## HfO$_2$($\bar{1}$11) (monoclinic, hydroxylated, 2.3 terminal OH nm⁻² + 2.3 bridging OH nm⁻²), Cl atom (in Cl3HMoO; bonded to Mo, and to Hf of the surface; one of 2 alike) of the adsorbed product of the step O-MoCl4* + H2O → O-MoCl3(OH)* + HCl (earlier: MoCl5 binds at O-H and loses Cl as HCl), areal coverage of 0.76 per square nanometer
r²SCAN+rVV10 results
remark: the product may have lower forms
bonded Cl–Mo distance: 2.51 Å
adsorbate–substrate bond distance d(Cl–Hf): 2.77 Å
vertical distance above the highest heavy atom of the adsorbate-free surface: 0.5 Å

## wet-etch step in which aqueous H$_2$O$_2$ breaks the Sc-O bond of the Sc$_2$O$_3$ cluster model ScF$_2$(H$_2$O)-OSc(OH)$_2$(H$_2$O) while keeping its own O-O bond, plus 3 explicit H2O, etchant conc. 1 M, route beginning with attachment of the incoming group to the metal
PBE0-D3(BJ)/SMD//B3LYP-D4 results
remark: this method missed its lab check; the metal has fewer neighbors than in many solids, so may react far more easily than its film; the metal may hold too few waters; ωB97M-V's barriers on metals are below measured ones; forms with a further bridge, which can be much lower, were left out
ΔG‡ at 25 °C (maximum rise in G from the reactants or any prior minimum): 36.6 kJ mol⁻¹
lg(k/s⁻¹) per bond from Eyring theory at 25 °C and c(etchant) = 1 mol/L: 6.4

## amorphous multicomponent oxide with In, Ga and Zn cations in a mole ratio of 4:1:1, O atom (bonded to 2 In, 1 Ga and 1 Zn; 3.59 Å from the defect) at interstitial H (charge -1; as H on metal; nearest metals In at 1.9 Å, In at 2.0 Å, In at 2.7 Å, In at 2.9 Å and In at 3.5 Å)
LAK on r²SCAN geometries results
remark: such values missed their lab check; a learned potential made the glass; usually not the lowest form at this charge
¹⁷O QCC (C_Q): -2.22 MHz

## first transition state in the aqueous oxidation of the Si-Si bond of SiH(OSiH3)(SiH3)-SiH3 (a cluster model of silicon's native oxide) by peracetic acid with HF, 3 further explicit waters, etchant at 1 mol/L, its parts already together, multistep oxidation; at this point: Si-O forms and 3 H transfers
ωB97M-V/SMD//B3LYP-D4 results
Wiberg bond order between the central Si and the leaving Si: 0.94
partial charge on the central Si from IAO population analysis: 0.69 e
IAO charge on the leaving Si: 0.36 e
Wiberg bond index (WBI) for the incipient Si–O bond: 0.23